Relaxed structures from a DFT study of MoHCp(CO)3 adsorbed on Mo(110) precovered with 11.4 O per nm²

They can include metastable forms and reference structures, such as a clean host or a free molecule. Learned potentials proposed many of the starting structures, and made any amorphous part.

A slab (C8H6Mo101O23), relaxed in rev-vdW-DF2 with the first 50 atoms held:
138
Lattice="13.6343 0 0 -4.5448 12.8545 0 0 0 27.5" pbc="T T F"
Mo 0 0 6
Mo 2.727 0 6
Mo 5.454 0 6
Mo 8.181 0 6
Mo 10.907 0 6
Mo -0.909 2.571 6
Mo 1.818 2.571 6
Mo 4.545 2.571 6
Mo 7.272 2.571 6
Mo 9.998 2.571 6
Mo -1.818 5.142 6
Mo 0.909 5.142 6
Mo 3.636 5.142 6
Mo 6.363 5.142 6
Mo 9.089 5.142 6
Mo -2.727 7.713 6
Mo 0 7.713 6
Mo 2.727 7.713 6
Mo 5.454 7.713 6
Mo 8.181 7.713 6
Mo -3.636 10.284 6
Mo -0.909 10.284 6
Mo 1.818 10.284 6
Mo 4.545 10.284 6
Mo 7.272 10.284 6
Mo 0.909 1.286 8.226
Mo 3.636 1.286 8.226
Mo 6.363 1.286 8.226
Mo 9.089 1.286 8.226
Mo 11.816 1.286 8.226
Mo 0 3.856 8.226
Mo 2.727 3.856 8.226
Mo 5.454 3.856 8.226
Mo 8.181 3.856 8.226
Mo 10.907 3.856 8.226
Mo -0.909 6.427 8.226
Mo 1.818 6.427 8.226
Mo 4.545 6.427 8.226
Mo 7.272 6.427 8.226
Mo 9.999 6.427 8.226
Mo -1.818 8.998 8.226
Mo 0.909 8.998 8.226
Mo 3.636 8.998 8.226
Mo 6.363 8.998 8.226
Mo 9.089 8.998 8.226
Mo -2.727 11.569 8.226
Mo 0 11.569 8.226
Mo 2.727 11.569 8.226
Mo 5.454 11.569 8.226
Mo 8.181 11.569 8.226
Mo 1.795 2.541 10.435
Mo 4.544 2.529 10.431
Mo 3.65 5.092 10.426
Mo -2.686 7.702 10.442
Mo 5.505 7.715 10.426
Mo 8.22 7.727 10.43
Mo 7.292 10.316 10.434
Mo 0.933 12.819 10.443
Mo 10.913 0.01 10.459
Mo 7.273 2.582 10.5
Mo 9.983 2.582 10.457
Mo 12.718 2.562 10.459
Mo -1.813 5.134 10.464
Mo 0.927 5.111 10.469
Mo 6.395 5.119 10.468
Mo 9.079 5.137 10.499
Mo 0.064 7.675 10.472
Mo 2.797 7.663 10.461
Mo -0.851 10.243 10.472
Mo 1.875 10.236 10.472
Mo -3.601 10.28 10.458
Mo 4.58 10.277 10.468
Mo -1.803 12.823 10.458
Mo -4.543 12.853 10.454
Mo 3.645 12.853 10.464
Mo 3.646 1.105 12.626
Mo 4.719 6.303 12.579
Mo 9.263 9.049 12.626
Mo 0.944 1.2 12.696
Mo 6.349 1.181 12.709
Mo 9.099 1.277 12.673
Mo 11.841 1.268 12.713
Mo 5.311 3.626 12.694
Mo 2.723 3.676 12.654
Mo 0.035 3.773 12.707
Mo 10.918 3.85 12.673
Mo -0.787 6.35 12.703
Mo 10.092 6.475 12.709
Mo 7.441 6.639 12.694
Mo -1.656 8.93 12.702
Mo 1.093 8.868 12.703
Mo 6.532 9.062 12.653
Mo 0.118 11.439 12.703
Mo -2.616 11.491 12.709
Mo 2.84 11.48 12.704
Mo 5.544 11.565 12.706
Mo 8.273 11.565 12.696
Mo 1.992 6.218 12.771
Mo 3.891 8.903 12.771
Mo 7.958 4.013 13.039
O 6.289 5.194 13.618
O 9.404 2.991 13.829
H 2.434 7.92 13.758
O 4.94 0.245 13.875
O 2.28 0.278 13.876
O 7.701 0.287 13.866
O 13.168 0.33 13.899
O 10.42 0.364 13.877
O 1.359 2.816 13.892
O 6.644 2.763 13.948
O 12.219 2.909 13.877
O 0.491 5.401 13.911
O 11.386 5.498 13.866
O 8.699 5.67 13.948
O -0.339 7.999 13.881
O 10.505 8.115 13.875
O 1.435 10.505 13.883
O -1.298 10.558 13.899
O 4.162 10.592 13.911
O 6.888 10.635 13.892
O 9.587 10.612 13.876
C 3.489 5.268 14.154
C 5.285 7.809 14.151
O 3.901 4.002 14.393
O 6.616 7.844 14.391
Mo 3.659 7.054 15.166
H 1.042 8.808 15.627
C 5.156 6.005 15.998
C 1.825 8.302 16.183
H 0.962 6.253 16.45
H 3.396 9.892 16.353
O 5.987 5.426 16.533
C 1.769 6.957 16.644
C 3.059 8.885 16.592
C 3.779 7.902 17.319
C 2.97 6.695 17.352
H 4.736 8.044 17.814
H 3.213 5.775 17.877

A slab (C8H6Mo101O23), relaxed in rev-vdW-DF2 with the first 50 atoms held:
138
Lattice="13.6343 0 0 -4.5448 12.8545 0 0 0 27.5" pbc="T T F"
Mo 0 0 6
Mo 2.727 0 6
Mo 5.454 0 6
Mo 8.181 0 6
Mo 10.907 0 6
Mo -0.909 2.571 6
Mo 1.818 2.571 6
Mo 4.545 2.571 6
Mo 7.272 2.571 6
Mo 9.998 2.571 6
Mo -1.818 5.142 6
Mo 0.909 5.142 6
Mo 3.636 5.142 6
Mo 6.363 5.142 6
Mo 9.089 5.142 6
Mo -2.727 7.713 6
Mo 0 7.713 6
Mo 2.727 7.713 6
Mo 5.454 7.713 6
Mo 8.181 7.713 6
Mo -3.636 10.284 6
Mo -0.909 10.284 6
Mo 1.818 10.284 6
Mo 4.545 10.284 6
Mo 7.272 10.284 6
Mo 0.909 1.286 8.226
Mo 3.636 1.286 8.226
Mo 6.363 1.286 8.226
Mo 9.089 1.286 8.226
Mo 11.816 1.286 8.226
Mo 0 3.856 8.226
Mo 2.727 3.856 8.226
Mo 5.454 3.856 8.226
Mo 8.181 3.856 8.226
Mo 10.907 3.856 8.226
Mo -0.909 6.427 8.226
Mo 1.818 6.427 8.226
Mo 4.545 6.427 8.226
Mo 7.272 6.427 8.226
Mo 9.999 6.427 8.226
Mo -1.818 8.998 8.226
Mo 0.909 8.998 8.226
Mo 3.636 8.998 8.226
Mo 6.363 8.998 8.226
Mo 9.089 8.998 8.226
Mo -2.727 11.569 8.226
Mo 0 11.569 8.226
Mo 2.727 11.569 8.226
Mo 5.454 11.569 8.226
Mo 8.181 11.569 8.226
Mo 7.294 2.505 10.447
Mo 1.809 2.59 10.416
Mo 4.573 2.553 10.434
Mo 3.661 5.115 10.439
Mo 0.912 5.154 10.447
Mo 5.467 7.643 10.417
Mo 2.756 7.669 10.445
Mo 8.216 7.7 10.423
Mo 4.558 10.203 10.442
Mo 7.278 10.229 10.431
Mo 0.938 12.829 10.449
Mo 3.656 12.778 10.442
Mo 2.745 0.021 10.455
Mo 13.606 0.028 10.488
Mo 10.026 2.522 10.467
Mo 12.688 2.596 10.492
Mo 6.412 5.08 10.463
Mo 9.139 5.095 10.454
Mo 11.788 5.177 10.518
Mo 0.034 7.719 10.456
Mo -2.722 7.759 10.456
Mo 1.848 10.242 10.469
Mo -0.878 10.297 10.461
Mo 9.981 10.328 10.498
Mo 6.388 12.802 10.459
Mo 9.159 0.94 12.622
Mo 3.708 1.201 12.613
Mo 8.271 3.506 12.606
Mo 2.82 3.773 12.631
Mo 4.673 6.321 12.647
Mo 7.456 6.278 12.584
Mo 6.443 8.681 12.618
Mo 5.534 11.221 12.611
Mo 6.401 1.18 12.729
Mo 0.974 1.423 12.658
Mo 5.495 3.749 12.73
Mo 0.08 3.988 12.675
Mo -0.787 6.556 12.706
Mo 10.048 6.872 12.731
Mo 1.05 8.945 12.702
Mo -1.704 9.132 12.666
Mo 2.83 11.43 12.71
Mo 0.114 11.521 12.71
Mo -2.656 11.674 12.688
Mo 1.969 6.28 12.772
Mo 3.733 8.826 12.76
Mo 8.976 9.405 12.833
Mo 11.679 1.772 12.917
Mo 8.066 12.065 12.928
Mo 10.785 4.353 12.992
O 8.987 5.267 13.623
O 7.257 10.33 13.612
O 10.798 0.034 13.682
O 9.879 2.625 13.699
O 2.282 0.482 13.84
O 6.127 5.409 13.767
H 2.308 7.924 13.813
O 7.743 0.203 13.894
O 4.961 0.323 13.89
O 13.148 0.847 13.937
O 6.835 2.802 13.891
O 1.385 3.03 13.858
O 12.255 3.4 13.949
O 0.461 5.585 13.937
O -0.413 8.203 13.889
O 10.375 8.493 13.876
O 4.136 10.484 13.913
O 1.391 10.553 13.913
O -1.358 10.742 13.89
O 9.522 11.095 13.913
O 11.39 5.977 13.989
C 3.459 5.231 14.217
O 3.926 3.992 14.434
C 5.016 7.927 14.421
O 6.178 8.331 14.705
Mo 3.45 6.989 15.271
H 0.633 8.356 15.664
C 5.009 6.037 16.095
C 1.481 8.011 16.25
H 2.812 9.815 16.315
O 5.893 5.552 16.641
H 0.921 5.883 16.65
C 2.624 8.786 16.613
C 1.618 6.705 16.794
C 3.481 7.958 17.383
C 2.848 6.659 17.499
H 4.421 8.254 17.84
H 3.225 5.814 18.069

A slab (C8H6Mo101O23), relaxed in rev-vdW-DF2 with the first 50 atoms held:
138
Lattice="13.6343 0 0 -4.5448 12.8545 0 0 0 27.5" pbc="T T F"
Mo 0 0 6
Mo 2.727 0 6
Mo 5.454 0 6
Mo 8.181 0 6
Mo 10.907 0 6
Mo -0.909 2.571 6
Mo 1.818 2.571 6
Mo 4.545 2.571 6
Mo 7.272 2.571 6
Mo 9.998 2.571 6
Mo -1.818 5.142 6
Mo 0.909 5.142 6
Mo 3.636 5.142 6
Mo 6.363 5.142 6
Mo 9.089 5.142 6
Mo -2.727 7.713 6
Mo 0 7.713 6
Mo 2.727 7.713 6
Mo 5.454 7.713 6
Mo 8.181 7.713 6
Mo -3.636 10.284 6
Mo -0.909 10.284 6
Mo 1.818 10.284 6
Mo 4.545 10.284 6
Mo 7.272 10.284 6
Mo 0.909 1.286 8.226
Mo 3.636 1.286 8.226
Mo 6.363 1.286 8.226
Mo 9.089 1.286 8.226
Mo 11.816 1.286 8.226
Mo 0 3.856 8.226
Mo 2.727 3.856 8.226
Mo 5.454 3.856 8.226
Mo 8.181 3.856 8.226
Mo 10.907 3.856 8.226
Mo -0.909 6.427 8.226
Mo 1.818 6.427 8.226
Mo 4.545 6.427 8.226
Mo 7.272 6.427 8.226
Mo 9.999 6.427 8.226
Mo -1.818 8.998 8.226
Mo 0.909 8.998 8.226
Mo 3.636 8.998 8.226
Mo 6.363 8.998 8.226
Mo 9.089 8.998 8.226
Mo -2.727 11.569 8.226
Mo 0 11.569 8.226
Mo 2.727 11.569 8.226
Mo 5.454 11.569 8.226
Mo 8.181 11.569 8.226
Mo 1.812 2.538 10.435
Mo 4.572 2.501 10.433
Mo 3.672 5.071 10.421
Mo 2.793 7.634 10.448
Mo -2.699 7.717 10.441
Mo 5.499 7.729 10.431
Mo 8.206 7.748 10.424
Mo 1.833 10.196 10.44
Mo 7.271 10.346 10.397
Mo 0.928 12.786 10.428
Mo 10.859 0.03 10.515
Mo 13.62 0.019 10.455
Mo 7.301 2.543 10.463
Mo 9.97 2.591 10.502
Mo 12.717 2.58 10.454
Mo 0.943 5.108 10.462
Mo 6.399 5.111 10.464
Mo -1.806 5.155 10.45
Mo 9.072 5.173 10.514
Mo 0.052 7.669 10.463
Mo -0.88 10.24 10.465
Mo -3.615 10.301 10.455
Mo 4.563 10.28 10.489
Mo -1.808 12.828 10.469
Mo 3.647 12.817 10.475
Mo 6.36 1.009 12.643
Mo 3.675 1.084 12.638
Mo 2.813 3.673 12.646
Mo 4.727 6.227 12.584
Mo 9.208 9.12 12.618
Mo 6.493 9.194 12.584
Mo 2.709 11.245 12.632
Mo 0.96 1.234 12.701
Mo 11.866 1.391 12.693
Mo 5.467 3.542 12.665
Mo 0.102 3.812 12.7
Mo 11.004 3.992 12.681
Mo -0.766 6.372 12.703
Mo 10.094 6.559 12.709
Mo 7.381 6.773 12.711
Mo 1.046 8.809 12.701
Mo 3.828 8.789 12.741
Mo -1.69 8.943 12.701
Mo 0.047 11.39 12.715
Mo -2.655 11.52 12.71
Mo 8.19 11.646 12.656
Mo 2.013 6.192 12.778
Mo 8.957 1.73 12.89
Mo 8.097 4.259 12.937
Mo 5.214 11.906 13.066
O 6.337 5.159 13.612
O 8.011 0.079 13.679
O 7.095 2.609 13.735
H 2.395 7.866 13.787
O 6.697 10.836 13.797
O 4.964 0.185 13.884
O 2.279 0.298 13.887
O 13.138 0.405 13.878
O 10.391 0.725 13.939
O 1.416 2.849 13.882
O 12.279 3.02 13.883
O 9.538 3.338 13.942
O 0.511 5.422 13.929
O 11.402 5.61 13.894
O -0.39 8.007 13.903
O 10.454 8.199 13.879
O 1.328 10.425 13.913
O 4.061 10.468 13.906
O -1.376 10.557 13.919
O 9.492 10.688 13.851
O 8.692 5.896 13.989
C 5.244 7.807 14.111
C 3.572 5.174 14.175
O 4.001 3.913 14.399
O 6.559 7.976 14.356
Mo 3.679 6.965 15.17
H 0.862 8.331 15.648
C 5.272 6.051 15.977
C 1.723 7.969 16.203
H 3.062 9.766 16.277
O 6.163 5.56 16.505
H 1.161 5.835 16.567
C 2.877 8.731 16.557
C 1.866 6.651 16.715
C 3.745 7.887 17.296
C 3.11 6.584 17.393
H 4.688 8.175 17.753
H 3.492 5.727 17.941

A slab (C8H6Mo101O23), relaxed in rev-vdW-DF2 with the first 50 atoms held:
138
Lattice="13.6343 0 0 -4.5448 12.8545 0 0 0 27.5" pbc="T T F"
Mo 0 0 6
Mo 2.727 0 6
Mo 5.454 0 6
Mo 8.181 0 6
Mo 10.907 0 6
Mo -0.909 2.571 6
Mo 1.818 2.571 6
Mo 4.545 2.571 6
Mo 7.272 2.571 6
Mo 9.998 2.571 6
Mo -1.818 5.142 6
Mo 0.909 5.142 6
Mo 3.636 5.142 6
Mo 6.363 5.142 6
Mo 9.089 5.142 6
Mo -2.727 7.713 6
Mo 0 7.713 6
Mo 2.727 7.713 6
Mo 5.454 7.713 6
Mo 8.181 7.713 6
Mo -3.636 10.284 6
Mo -0.909 10.284 6
Mo 1.818 10.284 6
Mo 4.545 10.284 6
Mo 7.272 10.284 6
Mo 0.909 1.286 8.226
Mo 3.636 1.286 8.226
Mo 6.363 1.286 8.226
Mo 9.089 1.286 8.226
Mo 11.816 1.286 8.226
Mo 0 3.856 8.226
Mo 2.727 3.856 8.226
Mo 5.454 3.856 8.226
Mo 8.181 3.856 8.226
Mo 10.907 3.856 8.226
Mo -0.909 6.427 8.226
Mo 1.818 6.427 8.226
Mo 4.545 6.427 8.226
Mo 7.272 6.427 8.226
Mo 9.999 6.427 8.226
Mo -1.818 8.998 8.226
Mo 0.909 8.998 8.226
Mo 3.636 8.998 8.226
Mo 6.363 8.998 8.226
Mo 9.089 8.998 8.226
Mo -2.727 11.569 8.226
Mo 0 11.569 8.226
Mo 2.727 11.569 8.226
Mo 5.454 11.569 8.226
Mo 8.181 11.569 8.226
Mo 2.724 0.046 10.43
Mo 1.818 2.613 10.444
Mo -1.796 5.133 10.438
Mo -0.006 7.754 10.431
Mo -3.589 10.257 10.448
Mo -0.914 10.33 10.43
Mo -4.486 12.814 10.435
Mo 5.451 0.001 10.483
Mo 7.284 2.527 10.46
Mo 10.036 2.484 10.452
Mo -0.859 2.551 10.484
Mo 4.548 2.584 10.469
Mo 6.376 5.105 10.461
Mo 9.122 5.061 10.456
Mo 0.894 5.171 10.472
Mo 3.634 5.158 10.461
Mo 8.223 7.629 10.468
Mo -2.686 7.696 10.455
Mo 2.719 7.713 10.484
Mo 5.474 7.677 10.468
Mo 4.567 10.243 10.474
Mo 7.315 10.205 10.464
Mo 1.816 10.284 10.481
Mo 3.656 12.811 10.467
Mo 6.428 12.775 10.477
Mo 12.017 0.964 12.637
Mo 9.208 1.086 12.716
Mo 6.474 1.261 12.728
Mo 3.696 1.425 12.65
Mo 1.027 1.523 12.704
Mo 10.958 3.449 12.675
Mo 8.27 3.656 12.712
Mo 5.538 3.834 12.716
Mo 2.76 4.021 12.695
Mo -0.08 4.075 12.684
Mo 10.103 5.998 12.693
Mo 7.386 6.233 12.717
Mo 4.629 6.399 12.715
Mo 1.812 6.6 12.676
Mo -0.913 6.668 12.659
Mo 9.23 8.57 12.694
Mo 6.488 8.812 12.726
Mo 3.74 8.985 12.722
Mo -1.801 9.247 12.655
Mo 0.895 9.168 12.67
Mo 8.338 11.136 12.663
Mo 5.6 11.401 12.737
Mo 2.841 11.552 12.72
Mo 0.004 11.724 12.668
Mo -2.714 11.832 12.666
O -2.583 7.613 13.638
O -3.511 10.209 13.648
O -4.488 12.84 13.634
O -1.685 4.992 13.652
O 1.239 3.152 13.847
O 10.618 0.193 13.869
O 7.763 0.313 13.936
O 4.957 0.451 13.869
O 9.614 2.706 13.923
O 6.83 2.882 13.936
O 4.045 3.007 13.875
O 8.698 5.265 13.921
O 5.92 5.453 13.918
O 3.102 5.654 13.894
O 7.819 7.848 13.92
O 5.026 8.024 13.917
O 2.201 8.202 13.856
O 6.931 10.43 13.915
O 4.141 10.608 13.918
O 1.31 10.758 13.856
H 6.659 3.932 16.044
H 6.99 7.015 15.973
H 4.39 5.398 16.158
O 9.734 6.672 16.476
O 5.537 9.301 16.787
C 6.234 4.379 16.939
C 8.661 6.638 16.916
C 5.032 5.151 17.001
C 6.022 8.301 17.107
Mo 6.811 6.551 17.612
C 6.753 4.268 18.264
C 4.812 5.513 18.365
H 7.653 3.732 18.554
H 3.978 6.096 18.745
C 5.88 4.976 19.138
C 7.616 7.66 19.058
O 8.089 8.311 19.891
H 6.006 5.088 20.212

A slab (C8H6Mo101O23), relaxed in rev-vdW-DF2 with the first 50 atoms held:
138
Lattice="13.6343 0 0 -4.5448 12.8545 0 0 0 27.5" pbc="T T F"
Mo 0 0 6
Mo 2.727 0 6
Mo 5.454 0 6
Mo 8.181 0 6
Mo 10.907 0 6
Mo -0.909 2.571 6
Mo 1.818 2.571 6
Mo 4.545 2.571 6
Mo 7.272 2.571 6
Mo 9.998 2.571 6
Mo -1.818 5.142 6
Mo 0.909 5.142 6
Mo 3.636 5.142 6
Mo 6.363 5.142 6
Mo 9.089 5.142 6
Mo -2.727 7.713 6
Mo 0 7.713 6
Mo 2.727 7.713 6
Mo 5.454 7.713 6
Mo 8.181 7.713 6
Mo -3.636 10.284 6
Mo -0.909 10.284 6
Mo 1.818 10.284 6
Mo 4.545 10.284 6
Mo 7.272 10.284 6
Mo 0.909 1.286 8.226
Mo 3.636 1.286 8.226
Mo 6.363 1.286 8.226
Mo 9.089 1.286 8.226
Mo 11.816 1.286 8.226
Mo 0 3.856 8.226
Mo 2.727 3.856 8.226
Mo 5.454 3.856 8.226
Mo 8.181 3.856 8.226
Mo 10.907 3.856 8.226
Mo -0.909 6.427 8.226
Mo 1.818 6.427 8.226
Mo 4.545 6.427 8.226
Mo 7.272 6.427 8.226
Mo 9.999 6.427 8.226
Mo -1.818 8.998 8.226
Mo 0.909 8.998 8.226
Mo 3.636 8.998 8.226
Mo 6.363 8.998 8.226
Mo 9.089 8.998 8.226
Mo -2.727 11.569 8.226
Mo 0 11.569 8.226
Mo 2.727 11.569 8.226
Mo 5.454 11.569 8.226
Mo 8.181 11.569 8.226
Mo 0.902 5.117 10.445
Mo 3.63 5.121 10.398
Mo 6.391 5.136 10.427
Mo 5.459 7.713 10.441
Mo 4.592 10.286 10.446
Mo 7.301 10.284 10.442
Mo 8.21 0 10.459
Mo 10.935 0.005 10.455
Mo 1.83 2.548 10.46
Mo -0.902 2.556 10.455
Mo 4.567 2.555 10.456
Mo 7.292 2.566 10.458
Mo 10.004 2.573 10.466
Mo 9.096 5.14 10.468
Mo 11.812 5.128 10.47
Mo -2.695 7.686 10.46
Mo 0.053 7.672 10.506
Mo 2.746 7.685 10.475
Mo 8.193 7.692 10.459
Mo -0.845 10.242 10.476
Mo 1.882 10.239 10.495
Mo -3.605 10.257 10.465
Mo -4.512 12.847 10.457
Mo -1.779 12.826 10.466
Mo 0.948 12.829 10.464
Mo 4.571 6.32 12.534
Mo 2.734 3.714 12.628
Mo 5.419 3.771 12.63
Mo 9.246 9.005 12.636
Mo 0.986 1.18 12.71
Mo 3.726 1.164 12.706
Mo 6.439 1.221 12.704
Mo 11.901 1.239 12.709
Mo 9.165 1.26 12.71
Mo 0.03 3.75 12.7
Mo 8.172 3.84 12.712
Mo 10.947 3.807 12.711
Mo 1.895 6.179 12.729
Mo -0.863 6.311 12.714
Mo 10.001 6.411 12.736
Mo 7.271 6.457 12.665
Mo -1.655 8.919 12.705
Mo 6.546 8.979 12.701
Mo 0.155 11.443 12.714
Mo -2.573 11.51 12.711
Mo 2.863 11.54 12.686
Mo 8.31 11.544 12.698
Mo 5.632 11.585 12.693
Mo 1.087 8.842 12.845
Mo 3.938 9.05 12.75
H 5.775 5.555 13.733
O 2.317 0.272 13.907
O 5.039 0.252 13.885
O 7.758 0.324 13.889
O 10.487 0.344 13.907
O 13.218 0.304 13.908
O 1.383 2.838 13.869
O 4.04 2.876 13.866
O 6.732 2.926 13.873
O 9.502 2.913 13.883
O 12.261 2.87 13.902
O 0.467 5.343 13.897
O 8.537 5.516 13.886
O 11.328 5.458 13.895
O -0.391 7.955 13.9
O 10.491 8.062 13.85
O 1.501 10.515 13.9
O -1.265 10.551 13.891
O 6.921 10.615 13.898
O 9.632 10.591 13.86
O 4.208 10.676 13.875
C 3.383 7.49 13.963
O 2.087 7.544 14.351
C 7.182 7.984 14.963
Mo 5.271 7.283 15.107
H 5.322 4.122 15.534
O 8.177 8.289 15.511
C 5.007 9.133 15.823
C 5.227 5.061 16.076
H 3.009 5.404 16.08
C 4.005 5.726 16.38
O 4.937 10.103 16.436
H 7.356 5.571 16.55
C 6.299 5.816 16.629
C 4.309 6.87 17.168
C 5.737 6.93 17.323
H 3.584 7.558 17.595
H 6.292 7.677 17.886
